Simulation summary

With DFT-HSE06, we obtain for the osmium zinc hydride OsZn2H6 (R-3, No. 148) a calculated band gap of 4.40 eV.